DFT results

- hexagonal Lu$_2$O$_3$, substitutional lead on the lutetium site, -1.5% (0001) epitaxial strain, dopant fraction 1/12: DFT (PBE) largest on-site spin moment 0.223 μB
- Co$_2$ThSi$_2$ [#139], (100) face, 6.0-Å-thick slab: rVV10 work function φ 4.3 eV
- Co [Fm-3m], (111) surface, 6.0 Å film: DFT (PBEsol) work function φ 5.2 eV; vs experiment: Co (fcc, Fm-3m): work function = 5 eV
- ordered Hf$_{0.25}$Zr$_{0.25}$Ti$_{0.5}$O$_2$ [#44], (100) face, 10.1-Å-thick slab: DFT (PBEsol) (remark: doubtful: it includes the strain energy of another functional's geometry) surface energy γ 1.0 J/m^2
- ScNbS2Se2 [P3m1]: r2SCAN+rVV10 (remark: doubtful) electronic density of states near the Fermi level (within about 0.4 eV) 0.715 states/eV per atom
- CsCl-type CoHf, (110) face, 6.6-Å-thick slab: DFT (PBEsol) (remark: doubtful) electronic density of states near the Fermi level (within about 0.2 eV) 0.659 states/eV per atom, largest on-site spin moment 0.000 μB
- HfOTe [#156], substitutional nitrogen on the oxygen site, x_N = 25%: AM05 electronic density of states near the Fermi level (within about 0.4 eV) 0.140 states/eV per atom
- ordered Ge$_{0.875}$Si$_{0.125}$ [#35], neutral interstitial oxygen atom, in the germanium-rich limit, using a cell of 32 atoms: optB88-vdW (remark: doubtful: it includes the strain energy of another functional's geometry) defect formation enthalpy ΔH$_f$ -2.0 eV
- C54 TiSi$_2$ [#70], (100) face, 6.0-Å-thick slab: DFT (PBE) (remark: doubtful: it includes the strain energy of another functional's geometry) surface energy γ 2.1 J/m^2
- PaSb$_2$, slab model of the (100) surface, around 9 angstroms thick, outermost antimony swapped out for lead: DFT-LDA (remark: doubtful) magnetic moment 0.0 μ_B/atom
- C49 HfSi$_2$ [#63], (001) face, 9.1-Å-thick slab: vdW-DF work function φ 4.2 eV; vs experiment: HfSi2 (Cmcm): work function = 4.51 eV (298 K)
- Al4Se3S [P3m1], As substituting for S, 25% As: DFT-LDA theoretical widest DOS gap near the Fermi level E$_F$ 0.690 eV, theoretical E$_{LUMO}$ − E$_{HOMO}$ 0.000 eV
- ZrTiBr2 [P3m1], sheet, 2 layers: DFT-LDA (remark: doubtful) work function φ 4.4 eV
- HfSnSe4 [C2/m], sheet, 2 layers: PBE+D3(BJ) mean nearest-neighbour distance 2.687 Å, vertical distance between the top and bottom atoms 9.367 Å, average interlayer distance d 6.163 Å
- Si$_5$C [#187], neutral vacancy on the silicon sublattice (site 4 of 5), simulation box of 36 atoms: GFN1-xTB (tight binding) electronic density of states near the Fermi level (within about 0.4 eV) 0.173 states/eV per atom
- MgS [#186]: DFT (PBE) theoretical widest DOS gap near the Fermi level E$_F$ 3.549 eV, theoretical E$_{LUMO}$ − E$_{HOMO}$ 3.549 eV